Calculations on Ba5B4TeO14 (P4/mnc, tetragonal) with DFT-r2SCAN yield a per-atom electron population of the occupied Ba(5p) states of 5.9, an occupied Ba 5p band center relative to the valence band maximum of -10.36 eV, a per-atom electron population of the occupied B(2p) states of 1.1, an occupied B 2p band center relative to the valence band maximum of -4.03 eV, a per-atom electron population of the occupied Te(5s) states of 0.7 and an occupied Te 5s band center relative to the valence band maximum of -9.85 eV.

With DFT-r2SCAN, we obtain for Pt4Y3Si2 (C2/m, monoclinic) a DOS(E_F) of 0.43 per eV per atom.

With DFT-r2SCAN, we obtain for In5Rh (I4/mcm, tetragonal) a (ρλ)_max (worst transport axis) of 24.9 ×10⁻¹⁶ Ω m².

With r²SCAN+U, we obtain for Au2CoF8 (P21/c, monoclinic) a Co spin moment magnitude (with SOC) of 2.63 Bohr magnetons.